scandium tin nitride (Sc2SnN) (space group P63/mmc, no. 194) by r²SCAN → density 5.46 g/cm³, energy above competing phases 29 meV/atom, cohesive energy 5.42 eV/atom, states at Fermi level 0.29 per eV per atom
Ba3Sb (space group Cmcm), no spin by r2SCAN+rVV10 → density 4.49 g/cm³, cohesive energy 3.13 eV/atom, states at Fermi level 1.269 per eV per atom
KGeTaO5 (space group C2/c, no. 15) by r²SCAN → density 5.64 g/cm³, energy above competing phases 21 meV/atom, cohesive energy 5.86 eV/atom
tantalum vanadium oxide (TaVO5) (space group P4/n, no. 85) by r2SCAN+rVV10 → density 5.86 g/cm³, energy above competing phases -13 meV/atom, cohesive energy 6.77 eV/atom